DFT results

| Compound | Symmetry | System | Theory | Calculated gap between filled and empty levels [eV] | Calculated widest gap near the Fermi level [eV] |
|---|---|---|---|---|---|
| tetragonal MgCdHg2Se4 (magnesium cadmium mercury selenide) | No. 121 | Ag at the Cd position (Ag_Cd), 1 in every 4 substituted | DFT (PBEsol) | 0.000 | 0.240 |